DFT results

r2SCAN+rVV10 run on Nb (110)/MgMoN₂ (101̄0) finished: d_min (film–substrate) = 2.24 angstrom, interface dipole potential = 1.17 eV